Task: estimate the r2SCAN ΔSCF on HSE06 geometries result for a Hf atom (bonded to 6 O at 2.01 to 2.23 Å; 2.3 Å from the defect's centre; 0.4 Å into the amorphous HfO2 from the interface) at an O vacancy (charge 0; 0.9 Å into the amorphous InGaZnO4 from the interface) in a stack of a-HfO₂/a-InGaZnO₄ stack (remark: atoms' shifts narrowly missed their lab check; one small model of the interface; the frozen core made Hf's shifts 21% too large in test molecules).
Answer: core-level Hf 4f binding-energy shift (relative to the same atom without the defect) -0.21 eV

Q: What does optB88-vdW//rev-vdW-DF2 give for the splitting of surface-bound SiHCH₃ into surface-bound SiCH₃ and one hydrogen adatom on the nickel/silicon-terminated (010) face of NiSi (b the shortest axis, c the longest) (remark: not checked against measurements)?
A: The reaction energy (each species adsorbed separately) is -0.17 eV.